At the rev-vdW-DF2 level, an ordered monolayer of the thiol C10H5F17S (R-SH → RS* + ½ H2, R = 1H,1H,2H,2H-perfluorodecyl) on clean Cu(111) (remark: not checked against measurements; without the metal adatoms that real thiolates bind; a small difference, which magnifies errors) shows a reaction energy per added molecule (on going from 2.60 to 3.04 per nm², negative if favourable) of -3.2 eV and a reaction energy per added molecule (on going from 3.04 to 3.64 per nm², negative if favourable) of -1.6 eV.
According to optB88-vdW//r²SCAN+rVV10, an inhibitor layer of butanethiol (bound by BuSH → C4H9S* + ½ H2) on clean Ru(0001) (1.57 nm² cell) (remark: r2SCAN+rVV10 missed its lab check on layers' densities and losses) has a reaction energy per added molecule (from 0 to 0.6 per nm²) of -2.60 eV, a reaction energy per added molecule (from 0.6 to 1.3 per nm²) of -2.53 eV, a reaction energy per added molecule (from 1.3 to 1.9 per nm²) of -2.50 eV, a reaction energy per added molecule (from 1.9 to 2.5 per nm²) of -2.48 eV, a reaction energy per added molecule (from 2.5 to 3.8 per nm²) of -2.21 eV and a reaction energy per added molecule (from 3.8 to 4.4 per nm²) of -2.13 eV.
According to RPBE//r²SCAN+rVV10, an inhibitor layer of ethanol (bound by EtOH → C2H5O* + ½ H2) on clean TiN(100) (1.78 nm² cell) (remark: r2SCAN+rVV10 missed its lab check on layers' densities and losses; its electronic state is in doubt) has a reaction energy per added molecule (from 2.2 to 2.8 per nm²) of -0.56 eV, a reaction energy per added molecule (from 2.8 to 3.9 per nm²) of -0.54 eV and a reaction energy per added molecule (from 6.7 to 7.3 per nm²) of 1.79 eV.
According to optB88-vdW//r²SCAN+rVV10, an inhibitor layer of butylamine (bound by BuNH2 → C4H10N* + ½ H2) on clean W(110) (1.48 nm² cell) (remark: r2SCAN+rVV10 missed its lab check on layers' densities and losses; this form may be reached only by further steps) has a reaction energy per added molecule (from 0 to 0.7 per nm²) of -1.74 eV, a reaction energy per added molecule (from 0.7 to 1.3 per nm²) of -1.72 eV, a reaction energy per added molecule (from 1.3 to 2 per nm²) of -1.77 eV, a reaction energy per added molecule (from 2 to 2.7 per nm²) of -1.82 eV, a reaction energy per added molecule (from 2.7 to 3.4 per nm²) of -1.67 eV and a reaction energy per added molecule (from 3.4 to 4 per nm²) of -1.87 eV.
At the optB88-vdW//r²SCAN+rVV10 level, an inhibitor layer of trimethylamine (bound by NMe3 → NMe3*) on amorphous HfO₂ with 6.7 OH/nm² (1.19 nm² cell) (remark: r2SCAN+rVV10 missed its lab check on layers' densities and losses; one patch of a glass that a learned potential made; this layer may not form) shows a reaction energy per added molecule (from 0 to 0.8 per nm²) of -1.20 eV.
At the ωB97M-V//r²SCAN+rVV10 level, an inhibitor layer of phenylphosphonic acid (bound by PhPO3H2 + OH* → PC6H6O3* + H2O) on amorphous SiO₂ with 4.1 OH/nm² (1.45 nm² cell) (remark: r2SCAN+rVV10 missed its lab check on layers' densities and losses; one patch of a glass that a learned potential made; the slab has a lower form) shows a reaction energy per added molecule (from 0 to 0.7 per nm²) of -0.93 eV, a reaction energy per added molecule (from 0.7 to 1.4 per nm²) of -0.86 eV, a reaction energy per added molecule (from 1.4 to 2.1 per nm²) of -1.40 eV, a reaction energy per added molecule (from 2.1 to 2.8 per nm²) of -0.60 eV, a reaction energy per added molecule (from 2.8 to 3.4 per nm²) of -0.50 eV and a reaction energy per added molecule (from 3.4 to 4.1 per nm²) of -0.12 eV.
According to BEEF-vdW on rev-vdW-DF2 geometries, an ordered monolayer of the phosphonic acid C8H19O3P (R-PO(OH)2 → RPO3H* + H*, R = octyl, H* on a surface anion) on clean (001) surface of monoclinic WO₃ (remark: not checked against measurements; a small difference, which magnifies errors; at one density or more, protons moved, so the layer isn't quite the equation's product) has a reaction energy per added molecule (on going from 1.84 to 3.69 per nm², negative if favourable) of -1.6 eV.
At the BEEF-vdW on rev-vdW-DF2 geometries level, an ordered monolayer of the thiol C18H38S (R-SH → RS* + H*, R = octadecyl, H* on a surface anion) on clean (1̄11) surface of monoclinic ZrO₂ (remark: not checked against measurements; a small difference, which magnifies errors; at one density or more, protons moved, so the layer isn't quite the equation's product) shows a reaction energy per added molecule (on going from 2.25 to 4.51 per nm², negative if favourable) of -1.0 eV.
According to HSE06-D3(BJ)//r²SCAN+rVV10, an inhibitor layer of aniline (bound by aniline + OH* → C6H6N* + H2O) on amorphous Al2O3 with 7.2 OH per nm² (1.11 nm² cell) (remark: r2SCAN+rVV10 missed its lab check on layers' densities and losses; one patch of a glass that a learned potential made; the slab has a lower form) has a reaction energy per added molecule (from 0 to 0.9 per nm²) of -0.06 eV, a reaction energy per added molecule (from 0.9 to 1.8 per nm²) of 0.10 eV, a reaction energy per added molecule (from 1.8 to 2.7 per nm²) of 0.01 eV and a reaction energy per added molecule (from 2.7 to 3.6 per nm²) of 0.37 eV.
At the rev-vdW-DF2//r²SCAN+rVV10 level, an inhibitor layer of butyl(dimethylamino)dimethylsilane (bound by SiMe2(nBu)(NMe2) → SiC8H20N* + ½ H2) on clean Mo(110) (1.54 nm² cell) (remark: r2SCAN+rVV10 missed its lab check on layers' densities and losses) shows a reaction energy per added molecule (from 0 to 0.7 per nm²) of -1.73 eV, a reaction energy per added molecule (from 0.7 to 1.3 per nm²) of -1.56 eV and a reaction energy per added molecule (from 1.3 to 2 per nm²) of -0.67 eV.
At the rev-vdW-DF2//r²SCAN+rVV10 level, an inhibitor layer of isopropanol (bound by iPrOH → C3H7O* + H*, opening a bond of the surface) on a-Si₃N₄ surface bearing 4.3 NH₂ groups and 4.3 NH groups per nm² (1.16 nm² cell) (remark: r2SCAN+rVV10 missed its lab check on layers' densities and losses; one patch of a glass that a learned potential made; sensitive to the site; the slab has a lower form; this layer may not form) shows a reaction energy per added molecule (from 0 to 0.9 per nm²) of -1.70 eV.
According to rev-vdW-DF2//r²SCAN+rVV10, an inhibitor layer of bis(dimethylamino)dimethylsilane (bound by SiMe2(NMe2)2 + H* → SiC4H12N* + C2H7N) on amorphous Ta2O5 with 4.7 OH per nm² (1.27 nm² cell) (remark: r2SCAN+rVV10 missed its lab check on layers' densities and losses; one patch of a glass that a learned potential made; the slab has a lower form) has a reaction energy per added molecule (from 0 to 0.8 per nm²) of -1.59 eV, a reaction energy per added molecule (from 0.8 to 1.6 per nm²) of -1.40 eV, a reaction energy per added molecule (from 1.6 to 2.4 per nm²) of -0.87 eV, a reaction energy per added molecule (from 2.4 to 3.1 per nm²) of -0.65 eV and a reaction energy per added molecule (from 3.1 to 3.9 per nm²) of 0.81 eV.
According to rev-vdW-DF2//r²SCAN+rVV10, an inhibitor layer of trimethoxy(propyl)silane (bound by Si(nPr)(OMe)3 + H* → SiC5H13O2* + CH4O) on Cu₂O(100) with 5.6×10¹⁴ cm⁻² bridging OH (copper native oxide model) (1.43 nm² cell) (remark: r2SCAN+rVV10 missed its lab check on layers' densities and losses; this layer may not form) has a reaction energy per added molecule (from 0 to 0.7 per nm²) of -0.72 eV, a reaction energy per added molecule (from 0.7 to 1.4 per nm²) of -0.86 eV, a reaction energy per added molecule (from 1.4 to 2.1 per nm²) of -0.40 eV and a reaction energy per added molecule (from 2.1 to 2.8 per nm²) of 0.13 eV.